- amorphous In2O3, In atom (with a share of the trapped electrons; neighbours O at 2.07, 2.12, 2.17 and 2.50 Å; nearest metal In at 2.89 Å; 1.9 Å from the defect) at an O vacancy with one H 3.3 Å away (charge -1; as H on metal; the missing O was bonded to 3 In; the metals nearest to the vacant site are In at 1.4 Å, In at 1.9 Å, In at 2.3 Å, In at 3.1 Å and In at 3.8 Å): r2SCAN ΔSCF (remark: not checked against measurements; a learned potential made the glass; metals trap two of the electrons, and in HSE06 such forms are almost never as stable as charge +1; without the cell's charged background, about 0.2 eV higher per unit of positive charge) ΔBE(In 3d) relative to the In mean in the defect-free film -0.37 eV